DFT results

Within r2SCAN meta-GGA, MnPd$_{14}$In (space group P4/mmm, No. 123) is found to have a V$_{zz}$(Mn) of -0.50 ×10²¹ V/m², an asymmetry parameter of the electric field gradient at Mn of 0.00, a magnitude of the Mn quadrupole coupling constant of 3.95 MHz, a maximum manganese nuclear quadrupole resonance (NQR) frequency of 1.19 MHz, a V$_{zz}$(In) of -0.65 ×10²¹ V/m² and an asymmetry parameter of the electric field gradient at In of 0.00.
Within r2SCAN meta-GGA, Ce$_2$Zn$_5$Sn (space group Cmcm, No. 63) is found to have a V$_{zz}$(Sn) of -8.25 ×10²¹ V/m² and an asymmetry parameter of the electric field gradient at Sn of 0.20.
Within r2SCAN meta-GGA, W$_2$MoNiB$_3$ (space group Cmcm, No. 63) is found to have a V$_{zz}$(W) of -4.57 ×10²¹ V/m², an asymmetry parameter of the electric field gradient at W of 0.53, a V$_{zz}$(Mo) of 2.72 ×10²¹ V/m², an asymmetry parameter of the electric field gradient at Mo of 0.41, a magnitude of the Mo quadrupole coupling constant of 1.45 MHz and a maximum molybdenum nuclear quadrupole resonance (NQR) frequency of 0.420 MHz.
Sc$_2$Au$_4$Zn$_3$ (space group C2/m, No. 12) was studied in r2SCAN meta-GGA, where its V$_{zz}$(Sc) equals 2.12 ×10²¹ V/m², its asymmetry parameter of the electric field gradient at Sc equals 0.43, its magnitude of the Sc quadrupole coupling constant equals 11.3 MHz and its maximum scandium nuclear quadrupole resonance (NQR) frequency equals 2.38 MHz.
Within r2SCAN+rVV10, NaSrInCl$_6$ (space group P$\bar{3}$1c, No. 163) is found to have a V$_{zz}$(Na) of 0.126 ×10²¹ V/m², an asymmetry parameter of the electric field gradient at Na of 0.00, a magnitude of the Na quadrupole coupling constant of 0.318 MHz, a maximum sodium nuclear quadrupole resonance (NQR) frequency of 0.159 MHz, a V$_{zz}$(Sr) of 3.36 ×10²¹ V/m² and an asymmetry parameter of the electric field gradient at Sr of 0.00.
Within r2SCAN meta-GGA, Sr4BiPt4O11 (space group P-1) is found to have a V$_{zz}$(Bi) of -46.6 ×10²¹ V/m², an asymmetry parameter of the electric field gradient at Bi of 0.47, a magnitude of the Bi quadrupole coupling constant of 476 MHz and a maximum bismuth nuclear quadrupole resonance (NQR) frequency of 77.9 MHz.
Y$_6$NiTe$_5$ (space group C2/m, No. 12) was studied in r2SCAN+rVV10, where its V$_{zz}$(Ni) equals -1.55 ×10²¹ V/m², its asymmetry parameter of the electric field gradient at Ni equals 0.18, its magnitude of the Ni quadrupole coupling constant equals 6.09 MHz and its maximum nickel nuclear quadrupole resonance (NQR) frequency equals 3.06 MHz.
La$_2$Mg$_2$In$_3$ (space group Cmcm, No. 63) was studied in r2SCAN meta-GGA, where its V$_{zz}$(Mg) equals -0.68 ×10²¹ V/m², its asymmetry parameter of the electric field gradient at Mg equals 0.72, its magnitude of the Mg quadrupole coupling constant equals 3.25 MHz and its maximum magnesium nuclear quadrupole resonance (NQR) frequency equals 0.900 MHz.
Within r2SCAN meta-GGA, MnCo$_2$Zn (space group P4/mmm, No. 123) is found to have a V$_{zz}$(Mn) of -0.16 ×10²¹ V/m², an asymmetry parameter of the electric field gradient at Mn of 0.00, a magnitude of the Mn quadrupole coupling constant of 1.25 MHz, a maximum manganese nuclear quadrupole resonance (NQR) frequency of 0.376 MHz, a V$_{zz}$(Co) of 2.57 ×10²¹ V/m² and an asymmetry parameter of the electric field gradient at Co of 0.00.
C$_{14}$H$_{34}$CuN$_4$O$_{18}$S$_2$ (space group P$\bar{1}$, No. 2) was studied in r2SCAN+rVV10, where its V$_{zz}$(Cu) equals -21.5 ×10²¹ V/m², its asymmetry parameter of the electric field gradient at Cu equals 0.04, its magnitude of the Cu quadrupole coupling constant equals 114 MHz, its maximum copper nuclear quadrupole resonance (NQR) frequency equals 57.1 MHz, its V$_{zz}$(S) equals -1.32 ×10²¹ V/m² and its asymmetry parameter of the electric field gradient at S equals 0.50.
NaTlMn2I8 (space group P-3) was studied in r2SCAN+U+rVV10, where its V$_{zz}$(Mn) equals -1.01 ×10²¹ V/m², its asymmetry parameter of the electric field gradient at Mn equals 0.00, its magnitude of the Mn quadrupole coupling constant equals 8.06 MHz and its maximum manganese nuclear quadrupole resonance (NQR) frequency equals 2.42 MHz.
Mg$_3$AgAu (space group Pm$\bar{3}$m, No. 221) was studied in r2SCAN meta-GGA, where its V$_{zz}$(Ag) equals -1.35 ×10²¹ V/m² and its asymmetry parameter of the electric field gradient at Ag equals 0.00.
Within r2SCAN meta-GGA, Zr$_2$ZnSi (space group Amm2, No. 38) is found to have a V$_{zz}$(Zn) of 2.28 ×10²¹ V/m², an asymmetry parameter of the electric field gradient at Zn of 0.15, a magnitude of the Zn quadrupole coupling constant of 6.74 MHz, a maximum zinc nuclear quadrupole resonance (NQR) frequency of 2.01 MHz, a V$_{zz}$(Si) of -0.78 ×10²¹ V/m² and an asymmetry parameter of the electric field gradient at Si of 0.21.
Within r2SCAN+rVV10, C19H13Br2N3O2 (space group C2/c) is found to have a V$_{zz}$(O) of -15.4 ×10²¹ V/m², an asymmetry parameter of the electric field gradient at O of 0.21, a magnitude of the O quadrupole coupling constant of 9.53 MHz, a maximum oxygen nuclear quadrupole resonance (NQR) frequency of 2.83 MHz, a V$_{zz}$(Br) of 73.0 ×10²¹ V/m² and an asymmetry parameter of the electric field gradient at Br of 0.08.
Within r2SCAN meta-GGA, La$_5$Ni$_2$As (space group I4/mcm, No. 140) is found to have a V$_{zz}$(Ni) of -3.87 ×10²¹ V/m², an asymmetry parameter of the electric field gradient at Ni of 0.05, a magnitude of the Ni quadrupole coupling constant of 15.1 MHz, a maximum nickel nuclear quadrupole resonance (NQR) frequency of 7.58 MHz, a V$_{zz}$(As) of -3.38 ×10²¹ V/m² and an asymmetry parameter of the electric field gradient at As of 0.00.
FrCuF$_5$ (space group Immm, No. 71) was studied in r2SCAN meta-GGA, where its V$_{zz}$(Fr) equals 22.3 ×10²¹ V/m², its asymmetry parameter of the electric field gradient at Fr equals 0.21, its V$_{zz}$(Cu) equals -4.97 ×10²¹ V/m², its asymmetry parameter of the electric field gradient at Cu equals 0.02, its magnitude of the Cu quadrupole coupling constant equals 26.4 MHz and its maximum copper nuclear quadrupole resonance (NQR) frequency equals 13.2 MHz.